Computed values

hybrid DFT (HSE06) gives the (110) surface of La5CS4 [I4/m] (19.3 Å film) a workfunction of 2.24 eV.
DFT (r2SCAN) gives the (10-10) surface of LiC6 [P6/mmm, hexagonal] (7.5 Å thin film) a workfunction of 5.69 eV.
DFT (PBEsol) predicts that the (100) surface of Mg8Bi [I4/mmm] (19.4 Å film) has a workfunction of 3.47 eV.
DFT (PBEsol) predicts that the (10-10) surface of AlV3Nb2 [P6_3/mmc, hexagonal] (8.4 Å thin film) has a workfunction of 4.08 eV.